{"formula": "rhombohedral SnGe2Si3N8", "sg": "R-3m", "case": "P incorporated on the N sublattice (next to 1 Ge and 3 Si), 1 of 16 replaced", "xc": "N12-SX", "calculated largest gap near E_F [eV]": 1.783, "calculated energy gap between occupied and unoccupied states [eV]": 1.783}
{"formula": "tetragonal CsNaSe", "sg": "P4/nmm", "case": "neutral interstitial H atom, supercell size: 24 atoms, reference: pure elements", "xc": "DFT-HSE06", "remark": "doubtful: it includes the strain energy of another functional's geometry", "formation energy [eV]": 1.82}
{"formula": "orthorhombic Sn3SiGe4", "sg": "Pmm2", "case": "Sb incorporated on the Sn sublattice (next to 2 Ge and 2 Sn), 1 of 12 replaced", "xc": "PET-OMat-S (machine-learned potential)", "substitution energy [eV]": 0.24}
{"formula": "rhombohedral Ca2MnI6", "sg": "R-3", "case": "2D form, 2-layer slab", "xc": "HISS", "magnetization M [μB per atom]": 0.56}
{"formula": "InAl2P2As", "sg": "P63mc", "xc": "DFT-r2SCAN", "unit-cell parameter a [Å]": 4.001, "unit-cell edge length c [Å]": 19.87}
{"formula": "InGaTe2", "sg": "P-3m1", "case": "sheet, 1 layer", "xc": "rVV10", "remark": "doubtful", "ionisation energy [eV]": 5.53}
{"formula": "RuIr6Ga", "sg": "P4/mmm", "xc": "DFT-r2SCAN", "electronic DOS in a window of about ±0.4 eV centered on the Fermi energy [states/eV per atom]": 0.636}
{"formula": "Ca2PdAl3", "sg": "P63/mmc", "case": "(10-10) surface, 14.5 Å film", "xc": "DFT-PBEsol", "calculated energy band gap [eV]": 0.00}
{"formula": "rock-salt PuSb", "xc": "BLYP", "electronic DOS in a window of about ±0.2 eV centered on the Fermi energy [states/eV per atom]": 2.973, "average band velocity magnitude at E_F [10⁵ m/s]": 0.832, "spin polarization around the Fermi energy [%]": 98.00, "maximum spin magnetic moment on a single atom [Bohr magnetons]": 5.022, "experimental value": "ordered moment 0.63 μB (for Pu)"}
{"formula": "tetragonal Ta5W4Pd", "sg": "P4/mmm", "case": "(110) face, film thickness 9.1 Å", "xc": "SG4", "workfunction [eV]": 4.67}
{"formula": "CrNi5Zn4", "sg": "P4/mmm", "case": "(110) surface, 5.5 Å film", "xc": "HSEsol", "remark": "doubtful: it includes the strain energy of another functional's geometry", "surface energy [J/m^2]": 1.41}
{"formula": "orthorhombic MoAl2", "sg": "Cmcm", "case": "(001) face, film thickness 5.5 Å", "xc": "HISS", "electronic DOS in a window of about ±0.2 eV centered on the Fermi energy [states/eV per atom]": 0.587}
{"formula": "chalcopyrite CuInTe2", "case": "Ni incorporated on the Cu sublattice, 1 of 10 replaced", "xc": "SOGGA11", "remark": "doubtful: the moment doesn't fit the electron count, so bands are partly filled on this k-mesh", "total spin magnetic moment of the cell [Bohr magnetons]": 0.750, "maximum spin magnetic moment on a single atom [Bohr magnetons]": 0.433}
{"formula": "monoclinic SrSb2", "sg": "P2_1/m", "case": "(110) face, film thickness 6.4 Å", "xc": "optB88-vdW", "ionisation energy [eV]": 4.31}
{"formula": "Sc2AuAl3", "sg": "R-3m", "case": "Pd substituting for Au, 1 in 8", "xc": "DFT-HSE06", "substitution energy [eV]": -0.83}
{"formula": "orthorhombic ScSeCl", "sg": "Pmmn", "case": "2D form, 3-layer slab", "xc": "r2SCAN+D3(BJ)", "electron band mass [m0]": 3.03}